Formula, Symmetry, Case, Functional, Result
Sc₂HfSi, I4₁, -, DFT-r2SCAN, magnetization M 0.0 μB per atom
Mg₇NiO₈, P4/mmm, -, r²SCAN+U, incompressibility 171 GPa
SrGe₄, R3̄m, -, r²SCAN+rVV10, incompressibility 59 GPa
ScCoPdIn, P4/nmm, (113) surface plane, DFT-r2SCAN, work function 4.0 eV